Calculated properties

TiN (Fm-3m, no. 225), [011]-oriented step edge on the (100) face, unreconstructed monolayer-high step on vicinal (5 -1 1) with 7.4 Å wide terraces, edge termination favored by PBEsol at the midpoint of the chemical potential range, 3-fold N as its least coordinated atom, 0.5 extra N atoms per step repeat over bulk plus terraces, average for 5-fold coordinated Ti with a 2.53 Å bond cutoff by PBEsol → outward displacement from the bulk position normal to the vicinal surface -0.12 Å, average change from bulk in the lengths of bonds to neighboring atoms -3.1 %, ε_d − E_F (occupied states only) -3.70 eV
Cu (Fm-3m, no. 225), kink in the A-type step on the (111) surface, vicinal (15 13 23), no reconstruction, kink-kink distance 11.4 Å, terrace width 8.3 Å, Cu atom with CN = 6 (r_cut = 3.03 Å) by PBEsol → outward displacement from the bulk position normal to the vicinal surface -0.16 Å, average change from bulk in the lengths of bonds to neighboring atoms -2.8 %, ε_d − E_F (occupied states only) -2.33 eV
RuAl (Pm-3m, no. 221), step (edge ∥ [010]) on the (100) surface (Al termination), unreconstructed monolayer-high step on vicinal (301) with 8.9 Å wide terraces, edge termination favored by PBEsol at the midpoint of the chemical potential range, 6-fold Al as its least coordinated atom, 0.5 extra Al atoms per step repeat over bulk plus terraces, average for 13-fold coordinated Ru with a 3.09 Å bond cutoff by PBEsol → outward displacement from the bulk position normal to the vicinal surface 0.04 Å, average change from bulk in the lengths of bonds to neighboring atoms -0.5 %, ε_d − E_F (occupied states only) -2.34 eV
NiAl (Pm-3m, no. 221), step (edge ∥ [010]) on the (100) surface (Al termination), unreconstructed, one layer high, from the vicinal (201) surface with terraces 5.7 Å wide, second lowest-energy edge termination in PBEsol at midway chemical potentials, whose least coordinated atom is Al with 6 neighbours, with 0.5 more Al atoms per period than the crystal and its terraces would have, for the Ni atom with 13 neighbours within 2.98 Å by PBEsol → outward displacement from the bulk position normal to the vicinal surface -0.02 Å, average change from bulk in the lengths of bonds to neighboring atoms -0.1 %, ε_d − E_F (occupied states only) -2.33 eV
WSi2 (I4/mmm, no. 139), (103) slab, C11b structure, 16.2 Å thick slab, relaxed (1×1) surface cell, cleaved at an interlayer spacing of 2.00 Å, mixed W–Si termination on both surfaces, topmost Si atom by r2SCAN → outward displacement from the ideal bulk position 0.06 Å, displacement parallel to the surface from the ideal bulk site 0.03 Å, QTAIM atomic charge -0.15 e, minimum Si-W distance 2.592 Å
CoSi2, non-close-packed step running along [11-2] on the (111) surface, fluorite phase, 5-coordinate Si atom (bond cutoff 2.76 Å) on the unreconstructed (375) vicinal surface, steps one trilayer high, 9.4 Å wide terraces capped by a full Si–Co–Si trilayer, edge termination favoured by PBEsol at midpoint chemical potentials, Si-rich by 1 atom per repeat compared with crystal and terraces, with minimum coordination 5 at Si by PBEsol → outward displacement from the bulk position normal to the vicinal surface -0.20 Å, average change from bulk in the lengths of bonds to neighboring atoms -3.4 %